* BiPFe2O6 (R3m), no spin: LDA (remark: doubtful: it includes the strain energy of another functional's geometry) energy relative to the ferromagnetically initialized state 112.5 meV per Fe atom
* H2PbFe2As2O10 (C2/m), no spin: r²SCAN (remark: doubtful: it includes the strain energy of another functional's geometry) energy relative to the ferromagnetically initialized state 1258 meV per Fe atom
* Fe₃Pt₂ (P4/mmm, No. 123), no spin: LDA (remark: doubtful: it includes the strain energy of another functional's geometry) energy relative to the ferromagnetically initialized state 235.7 meV per Fe atom
* SrZrFe4 (F-43m), no spin: GGA-PBEsol (remark: doubtful: it includes the strain energy of another functional's geometry) energy relative to the ferromagnetically initialized state 191.3 meV per Fe atom
* alpha-ferrous sulphate, no spin: PBE+U (remark: doubtful: it includes the strain energy of another functional's geometry) energy relative to the ferromagnetically initialized state 2326 meV per Fe atom
* L12 Fe₃Ga, spins alternating (111) planes: vdW-DF2 (remark: doubtful: it includes the strain energy of another functional's geometry) energy relative to the ferromagnetically initialized state 284.3 meV per Fe atom
* SrFe₂P₄O₁₄ (P-1, No. 2), no spin: r²SCAN (remark: doubtful: it includes the strain energy of another functional's geometry) energy relative to the ferromagnetically initialized state 1845 meV per Fe atom
* barium ferroniobate (Amm2, No. 38), spins alternating (100) planes: GGA-PBEsol (remark: doubtful: it includes the strain energy of another functional's geometry) energy relative to the ferromagnetically initialized state -2.06 meV per Fe atom
* L12 Fe3Al (Pm-3m), no spin: LDA (remark: doubtful: it includes the strain energy of another functional's geometry) energy relative to the ferromagnetically initialized state 367.6 meV per Fe atom
* NaFeSn₂O₆ (C2/c, No. 15), no spin: rSCAN (remark: doubtful: it includes the strain energy of another functional's geometry) energy relative to the ferromagnetically initialized state 1448 meV per Fe atom
* BaLaFe₂O₆ (Fm-3m, No. 225), no spin: LDA (remark: doubtful: it includes the strain energy of another functional's geometry) energy relative to the ferromagnetically initialized state 566.7 meV per Fe atom
* Li₂Fe₂PAs (P4mm, No. 99), spins alternating (110) planes: LAK (remark: doubtful: it includes the strain energy of another functional's geometry) energy relative to the ferromagnetically initialized state -416.2 meV per Fe atom
* W₂Fe₄ZnSn (R-3m, No. 166), no spin: r²SCAN (remark: doubtful: it includes the strain energy of another functional's geometry) energy relative to the ferromagnetically initialized state 234.2 meV per Fe atom
* lead ferrotantalate (Fm-3m, No. 225), no spin: GGA-PBEsol energy relative to the ferromagnetically initialized state 144.5 meV per Fe atom
* antiperovskite Fe₃GaC, no spin: LDA (remark: doubtful: it includes the strain energy of another functional's geometry) energy relative to the ferromagnetically initialized state -11.33 meV per Fe atom
* diiron arsenide (P4/nmm, No. 129), spins alternating (100) planes: SCAN (remark: doubtful: it includes the strain energy of another functional's geometry) energy relative to the ferromagnetically initialized state 141.1 meV per Fe atom
* triiron tetraselenide (C2/m, No. 12), no spin: r²SCAN (remark: doubtful: it includes the strain energy of another functional's geometry) energy relative to the ferromagnetically initialized state 208.6 meV per Fe atom
* sodium iron trifluoride (Cmcm, No. 63), no spin: PBE+U (remark: doubtful: it includes the strain energy of another functional's geometry) energy relative to the ferromagnetically initialized state 2129 meV per Fe atom
* Fe6GaSn (P-6m2), no spin: SCAN (remark: doubtful: it includes the strain energy of another functional's geometry) energy relative to the ferromagnetically initialized state 884.1 meV per Fe atom
* CaHfFe₄ (P-6m2, No. 187), no spin: r²SCAN (remark: doubtful: it includes the strain energy of another functional's geometry) energy relative to the ferromagnetically initialized state 625.4 meV per Fe atom
* hexagonal iron monogermanide, spins alternating (0001) planes: GGA-PBEsol (remark: doubtful: it includes the strain energy of another functional's geometry) energy relative to the ferromagnetically initialized state -9.86 meV per Fe atom
* L10 FePd (P4/mmm), no spin: WC (remark: doubtful: it includes the strain energy of another functional's geometry) energy relative to the ferromagnetically initialized state 710.1 meV per Fe atom
* Fe₃AlH (Pm-3m, No. 221), spins alternating (111) planes: PW91 (remark: doubtful: it includes the strain energy of another functional's geometry) energy relative to the ferromagnetically initialized state 115.9 meV per Fe atom
* BaRbFe₄As₄ (Cmmm, No. 65), spins alternating (001) planes: LDA (remark: doubtful: it includes the strain energy of another functional's geometry) energy relative to the ferromagnetically initialized state 56.44 meV per Fe atom